DFT results

compound	space group	functional	result
Mn-Pt-Zn compound Mn2Pt4Zn3	C2/m	DFT-r2SCAN	elastic constant C11 259 GPa; elastic constant C12 142 GPa; elastic constant C13 122 GPa; elastic constant C22 232 GPa; elastic constant C23 142 GPa; elastic constant C33 243 GPa
Ba2Ge5N8	Pmn21	DFT-r2SCAN	bulk-to-shear modulus ratio 1.93; longitudinal sound velocity 6.27 km/s; speed of sound (transverse waves) 3.47 km/s; mean acoustic wave velocity 3.87 km/s; Θ_D 473 K; κ_L,min 1.2 W/m·K
Sr-Rh-Cu-Zn compound Sr2RhCuZn6	Fm-3m	DFT-r2SCAN	real part ε_1 of the complex permittivity for 633 nm light 2.4; imaginary part of the relative permittivity at 633 nm 14
Ca-La-Ag compound Ca3La2Ag4	P-3m1	DFT-r2SCAN	DOS at the Fermi level 0.73 per eV per atom
Ca-Y-Pt compound CaY3Pt4	I4/mmm	DFT-r2SCAN	ε_2 at 3 eV excluding the intraband (Drude) term 6.2; ε_2 at 5 eV excluding the intraband (Drude) term 11
HKO10P3Sm	P-1	DFT-r2SCAN	phosphorus 3p occupation number per atom 1.1; occupied P 3p band centre relative to the VBM -5.22 eV; oxygen 2p occupation number per atom 5.0; occupied O 2p band centre relative to the VBM -2.63 eV
Ca-Zn-Ga compound Ca2Zn5Ga3	Ibam	DFT-r2SCAN	formation energy from the elements -0.37 eV per atom
Mg-Nb-Pd compound Mg2NbPd3	P4/mmm	DFT-r2SCAN	position of the reflectivity dip 510 nm; reflectance at the dip minimum 51 %
Ca-Mg-Cu compound CaMgCu	Cmcm	DFT-r2SCAN	EFG V_zz (Ca) -1.10 ×10²¹ V/m²; EFG asymmetry (Ca) 0.77; absolute value of the nuclear quadrupole coupling constant of calcium 1.08 MHz; frequency of the uppermost Ca NQR line 0.218 MHz; EFG V_zz (Mg) 1.50 ×10²¹ V/m²; EFG asymmetry (Mg) 0.09
Ta-V-Ru compound TaV4Ru5	P4/mmm	DFT-r2SCAN	net magnetization 0.16 μB/atom
C11H9NO4	P2_1	r2SCAN+rVV10 shifted to the HSE06 gap	refractive index in the long-wavelength limit 1.76; high-frequency dielectric constant 3.09; real refractive index (589 nm) 1.81; long-wavelength birefringence 0.229; Δn(589 nm) 0.256; Abbe number (ν_d) 21
V-Cu-Au compound VCuAu	P4/nmm	DFT-r2SCAN	vanadium 3d occupation number per atom 3.9; occupied V 3d band centre relative to E_F -1.57 eV; copper 3d occupation number per atom 9.8; occupied Cu 3d band centre relative to E_F -2.77 eV; gold 5d occupation number per atom 9.6; occupied Au 5d band centre relative to E_F -5.36 eV